Calculated properties

compound; theory; compression modulus [GPa]
Ruddlesden–Popper Sr4Ti3O10; DFT (r2SCAN); 163